Simulation summary

rev-vdW-DF2 run on reaction Ru(hfac)2(CO)2* → Ru(hfac)2(CO)* + CO* on Ru(0001) precovered with 23.9 B per nm², 1.59 nm² cell, hfac: hexafluoroacetylacetonate (remark: this method missed its lab check on clean surfaces' barriers; the barrier may be too high, as the path starts above the reactants' lowest state; the search may have missed a lower arrangement of the layer) finished: E_TS − E_IS, with the adsorbed reactant as initial state = 1.53 eV, transition-state level on the energy profile, with the gas-phase reactant as zero = 0.33 eV, change in apparent activation energy relative to the clean surface, both measured from the gas phase = 3.35 eV
RPBE//rev-vdW-DF2 run on dissociation of adsorbed CCCH2O into adsorbed CCCHO and H on Ir(100) finished: E_TS − E_IS, with the adsorbed reactant as initial state = 0.85 eV
rev-vdW-DF2 run on reaction (CH3)2NNH2* → N(CH3)2* + NH2* on Mo(110) precovered with 4.5 N(CH3)2 per nm², 1.12 nm² cell (remark: this method missed its lab check on clean surfaces' barriers; the layer rearranges into a higher form than its reference, and a lower one may exist; only an estimate, as no saddle converged) finished: E_TS − E_IS, with the adsorbed reactant as initial state = 0.58 eV, change in apparent activation energy relative to the clean surface, both measured from the gas phase = 1.57 eV
r2SCAN+rVV10//rev-vdW-DF2 run on reaction Rh(EtCp)(CO)2* → Rh(cyclo[C(CHCH3)CHCHCHCH])(CO)2* + H* on Rh(111) precovered with 5.7 NH per nm², 1.57 nm² cell (remark: the same calculation in rev-vdW-DF2 missed its lab check on clean surfaces' barriers; the slab's lower magnetic state isn't used) finished: E_TS − E_IS, with the adsorbed reactant as initial state = 0.74 eV, transition-state level on the energy profile, with the gas-phase reactant as zero = -2.26 eV, change in apparent activation energy relative to the clean surface, both measured from the gas phase = 1.13 eV
RPBE//rev-vdW-DF2 run on CH2CH* → C2H2* + H* on Co/Si-terminated CoSi2(110) finished: E_TS − E_IS, with the adsorbed reactant as initial state = 0.80 eV
r2SCAN+rVV10//rev-vdW-DF2 run on scission of surface-bound COH into surface-bound OH and a carbon adatom on the Al termination of NiAl(100) (remark: the same calculation in rev-vdW-DF2 missed its lab check; the saddle has no imaginary mode on a rigid slab) finished: E_TS − E_IS, with the adsorbed reactant as initial state = 0.22 eV
r2SCAN+rVV10//rev-vdW-DF2 run on surface reaction Al(C2H5)Cl2* → AlCl2* + C2H5* on θ-phase CuAl2(101) (Al/Cu termination) (remark: the same calculation in rev-vdW-DF2 missed its lab check) finished: E_TS − E_IS, with the adsorbed reactant as initial state = 0.81 eV, transition-state level on the energy profile, with the gas-phase reactant as zero = -0.91 eV